formula, symmetry, method, result
orthorhombic DyNi(SO4)(OH)3, "Pnma, No. 62", r2SCAN+U shifted to the HSE06 gap, refractive index in the long-wavelength limit 1.70; electronic part of the relative permittivity (ε_el) 2.88; refractive index n (λ = 589 nm) 1.71; Δn(λ → ∞) 0.019; optical anisotropy Δn (589 nm) 0.020; ν_d 67
C20H24N2O6S2, P-1, r2SCAN+rVV10, formation energy from the elements -0.27 eV per atom
orthorhombic LiCaN, "Pnma, No. 62", DFT (r2SCAN), n(N 2p) per atom summed over filled states 4.9; mean energy of the filled nitrogen 2p states measured from the valence band edge -0.80 eV
triclinic Co7(HPO4)4(PO4)2, "P-1, No. 2", r2SCAN+U, n(O 2p) per atom summed over filled states 5.1; mean energy of the filled oxygen 2p states measured from the valence band edge -4.00 eV
monoclinic C6H20N3O8P, "P2_1, No. 4", r2SCAN + SOC, spin splitting ΔE_VB 0.00 meV; spin splitting Δ_CB 0.00 meV
tetragonal Pa6CCl15, "I4mm, No. 107", r2SCAN+rVV10, formation energy relative to the convex hull 77 meV per atom; atomisation energy per atom 5.09 eV per atom; density 5.43 g cm⁻³; SOC-corrected formation energy -1.977 eV per atom
NaCuRhF6, P42nm, r2SCAN+U, magnetic moment per atom 0.00 μB per atom
NbPtSe5, Cmcm, hybrid DFT (HSE06), theoretical band gap including spin-orbit coupling 0.00 eV
rhombohedral Fe3NiSb12, "R-3, No. 148", DFT (r2SCAN), plasma frequency ω_p 0.72 eV; √⟨v_F²⟩ 2.42 ×10⁵ m/s; ρ_0 × λ 276 ×10⁻¹⁶ Ω m²; smallest intraband plasma frequency 0.71 eV; ħω_p (max) 0.72 eV; ρλ along the most favorable axis 274 ×10⁻¹⁶ Ω m²
Rb2CuAuH6, I4/mmm, DFT (r2SCAN), formation energy relative to the convex hull 46 meV per atom; atomisation energy per atom 2.44 eV per atom; density 4.82 g cm⁻³; SOC-corrected formation energy -0.165 eV per atom
orthorhombic CaMgPd, "Pnma, No. 62", DFT (r2SCAN), unsigned quadrupole coupling constant (QCC) of Mg 1.55 MHz; max. NQR freq. (Mg) 0.466 MHz; principal component of the electric field gradient at the palladium site -3.95 ×10²¹ V/m²; electric field gradient asymmetry η at the palladium nucleus 0.59; unsigned quadrupole coupling constant (QCC) of Pd 63.0 MHz; max. NQR freq. (Pd) 17.8 MHz
tetragonal Ni3Pt, "P4/mmm, No. 123", DFT (r2SCAN), "unscreened Drude ħω_p 6.96 eV; minimum principal-axis bare plasma energy ħω_p,min 6.34 eV; LSPR quality factor −ε′/ε″ (λ = 633 nm) 0.80; solar absorptance at zero transmittance 26 %; light transmittance τ_v of a 10 nm layer 20 %; spectral extent of optical hyperbolicity 0.00 eV"